compound, space group, method, result
LaMgAu2Ga2, P-3m1, DFT (r2SCAN), nearest neighbours (Au–Ga) 2.57 Å; nearest neighbours (Mg–Au) 2.93 Å; nearest neighbours (La–Ga) 3.32 Å
Sc4AsPS2, "P2/m, no. 10", DFT (r2SCAN), reflectance (450 nm) 32 %; reflectance (550 nm) 27 %; reflectance (633 nm) 23 %; reflectance (650 nm) 22 %